r2SCAN+U gives the (001) surface of Fe2(SeO4)3 [P21/c] (ending in O over O and 2 O) an occupied surface-state energy relative to the VBM of 0.42 eV and an isotropic part of the surface stress tensor (positive for tension) of 0.7 N/m.
r²SCAN predicts that the (0001) facet of NASICON-type BaO24P6Zr4 (top layer Zr, then 3 O) has an occupied surface-state energy relative to the VBM of 0.37 eV and an isotropic part of the surface stress tensor (positive for tension) of -1.6 N/m.
r²SCAN gives the (21-30) facet of OZn [P6_3mc, no. 186] (top layer OZn (out of Zn3O3), then Zn2O2 (out of Zn3O3) and Zn2O2) an occupied surface-state energy relative to the VBM of 0.64 eV and an isotropic part of the surface stress tensor (positive for tension) of -0.6 N/m.
r²SCAN predicts that the (001) facet of GeO5Y2 [C2/c, no. 15] (top layer Y, then O) has an occupied surface-state energy relative to the VBM of 0.15 eV, an unoccupied surface-state depth (Ec − Ess) of 0.12 eV and an isotropic part of the surface stress tensor (positive for tension) of -0.2 N/m.
r2SCAN+U gives the (11-1) facet of Fe2O5Rb4 [C2/c, no. 15] (top layer RbO, then Rb) an occupied surface-state energy relative to the VBM of 0.26 eV and an isotropic part of the surface stress tensor (positive for tension) of 0.4 N/m.
r2SCAN+rVV10 gives the (201) facet of C6H6Cl2FeN2S2 [C2/c, no. 15] (top layer H, then H, C, C (out of CCl), Cl (out of CCl), H, S, N and FeC2) an occupied surface-state energy relative to the VBM of 0.15 eV and an isotropic part of the surface stress tensor (positive for tension) of 0.0 N/m.
r2SCAN+U gives the (210) facet of CrKO7V2 [P2/c, no. 13] (top layer O, then O and O) an occupied surface-state energy relative to the VBM of 0.44 eV and an isotropic part of the surface stress tensor (positive for tension) of 0.8 N/m.
r²SCAN gives the (010) facet of AlGdO3 perovskite (top layer half a layer of GdO, then O) an occupied surface-state energy relative to the VBM of 0.41 eV, an unoccupied surface-state depth (Ec − Ess) of 1.21 eV and an isotropic part of the surface stress tensor (positive for tension) of 0.0 N/m.
r²SCAN predicts that the (20-1) surface of Sr2GeF8 [C2/m] (ending in F over F and Sr) has an occupied surface-state energy relative to the VBM of 0.77 eV and an isotropic part of the surface stress tensor (positive for tension) of 0.4 N/m.
r2SCAN+U predicts that the (100) facet of AsMnO8Y2 [I-4m2, no. 119] (top layer 2 O, then Y2MnO4As) has an occupied surface-state energy relative to the VBM of 0.23 eV and an isotropic part of the surface stress tensor (positive for tension) of 1.5 N/m.
r²SCAN gives the (10-10) facet of PbSb2O6-type CaO6Sb2 [P-31m, no. 162] (top layer half a layer of CaO2, then Sb) an occupied surface-state energy relative to the VBM of 0.53 eV, an unoccupied surface-state depth (Ec − Ess) of 0.22 eV and an isotropic part of the surface stress tensor (positive for tension) of 0.2 N/m.
r²SCAN gives the (0001) facet of O9Si3SrTi [P-6c2, no. 188] (top layer half a layer of SrTi, then 3 O) an occupied surface-state energy relative to the VBM of 0.67 eV, an unoccupied surface-state depth (Ec − Ess) of 2.26 eV and an isotropic part of the surface stress tensor (positive for tension) of -2.6 N/m.
r²SCAN predicts that the (10-10) facet of magnetoplumbite-type Ga12O19Sr (top layer Sr (out of SrGa6O2), then O, half a layer of O, Ga6O2 (out of SrGa6O2) and 2 O) has an occupied surface-state energy relative to the VBM of 1.83 eV, an unoccupied surface-state depth (Ec − Ess) of 0.32 eV and an isotropic part of the surface stress tensor (positive for tension) of 0.8 N/m.
r2SCAN+U gives the (001) facet of F5MnV [C2/c, no. 15] (top layer half a layer of MnF, then F) an occupied surface-state energy relative to the VBM of 0.18 eV and an isotropic part of the surface stress tensor (positive for tension) of -0.1 N/m.
r²SCAN predicts that the (11-3) surface of Sr2NdBiO6 [P21/c] (ending in 3 O over O) (remark: 4f levels left out) has an occupied surface-state energy relative to the VBM of 0.56 eV, an unoccupied surface-state depth (Ec − Ess) of 0.34 eV and an isotropic part of the surface stress tensor (positive for tension) of 0.4 N/m.
r²SCAN gives the (01-12) facet of rhombohedral FHoO (top layer OF, then Ho) (remark: 4f levels left out) an occupied surface-state energy relative to the VBM of 0.30 eV and an isotropic part of the surface stress tensor (positive for tension) of 2.6 N/m.